Computed values

Crystal, Case, Theory, Remark, Result
"Ge(111), with one H on each top Ge atom", "etch step (*Ge)3Ge(CH3) + H2O(g) → (*Ge)2Ge(CH3)(OH) + *GeH (H2O breaking the Ge-Ge back bond), 1.25 nm² cell", transition-state theory on r²SCAN+rVV10, this method missed its lab check on barriers, "log10 of the rate of crossing the barrier in s⁻¹ (from the gas at 1 Torr, per free site, 25 °C) -30.0; log10 of the rate of crossing the barrier in s⁻¹ (from the gas at 1 Torr, per free site, 250 °C) -16.4; log10 of the rate of crossing the barrier in s⁻¹ (from the gas at 1 Torr, per free site, 600 °C) -9.1; log10 of the rate constant of crossing the barrier in s⁻¹ (from the adsorbed state, 25 °C) -24.3"
α-cristobalite SiO₂(101) slab with 4.9 single Si–OH groups per square nanometer of surface, "reaction O-GaCl2* + H2O → O-GaCl(OH)* + HCl (co-reactant's ligand exchange; following O-H* + GaCl3 → O-GaCl2* + HCl; the grafted Ga is bonded to one O and one OH of the surface), 1.63 nm² cell", transition-state theory on HSE06-D3(BJ)//r²SCAN+rVV10, r2SCAN+rVV10 missed its lab check on barriers; a higher saddle may lie on the way, "log10 of the rate of crossing the barrier in s⁻¹ (from the gas at 1 Torr, per free site, 200 °C) -4.0; log10 of the rate of crossing the barrier in s⁻¹ (from the gas at 1 Torr, per free site, 300 °C) -3.0; log10 of the rate of crossing the barrier in s⁻¹ (from the gas at 1 Torr, per free site, 400 °C) -2.3; log10 of the rate constant of crossing the barrier in s⁻¹ (from the adsorbed state, 100 °C) -6.3; log10 of the rate constant of crossing the barrier in s⁻¹ (from the adsorbed state, 200 °C) -2.3; log10 of the rate constant of crossing the barrier in s⁻¹ (from the adsorbed state, 300 °C) 0.3"
"hydroxylated α-Al2O3(0001), with 15.3 bridging OH per nm²", "reaction Fe(CO)5 → Fe(CO)4* + CO (neutral ligand's displacement), 1.37 nm² cell", transition-state theory on r²SCAN+rVV10, not checked against measurements, "log10 of the rate of crossing the barrier in s⁻¹ (from the gas at 1 Torr, per free site, 100 °C) -15.6; log10 of the rate of crossing the barrier in s⁻¹ (from the gas at 1 Torr, per free site, 200 °C) -12.0; log10 of the rate of crossing the barrier in s⁻¹ (from the gas at 1 Torr, per free site, 300 °C) -9.5; log10 of the rate of crossing the barrier in s⁻¹ (from the gas at 1 Torr, per free site, 400 °C) -7.8; log10 of the rate constant of crossing the barrier in s⁻¹ (from the adsorbed state, 100 °C) -10.7; log10 of the rate constant of crossing the barrier in s⁻¹ (from the adsorbed state, 200 °C) -5.6"
β-Si₃N₄(0001) functionalized with 6.0 NH₂ and 6.0 NH per square nanometer, "reaction N-Zr(C5H5)(NMe2)2* + N2H4 → N-Zr(C5H5)(NMe2)(NHNH2)* + HNMe2 (co-reactant's ligand exchange; following N-H* + ZrCp(NMe2)3 → N-Zr(C5H5)(NMe2)2* + HNMe2; the grafted Zr is bonded to one NH of the surface), 1.50 nm² cell", transition-state theory on r²SCAN+rVV10, this method missed its lab check on barriers, "log10 of the rate of crossing the barrier in s⁻¹ (from the gas at 1 Torr, per free site, 100 °C) -1.6; log10 of the rate of crossing the barrier in s⁻¹ (from the gas at 1 Torr, per free site, 200 °C) -0.9; log10 of the rate of crossing the barrier in s⁻¹ (from the gas at 1 Torr, per free site, 300 °C) -0.4; log10 of the rate of crossing the barrier in s⁻¹ (from the gas at 1 Torr, per free site, 400 °C) -0.1; log10 of the rate constant of crossing the barrier in s⁻¹ (from the adsorbed state, 100 °C) 2.4; log10 of the rate constant of crossing the barrier in s⁻¹ (from the adsorbed state, 200 °C) 4.4"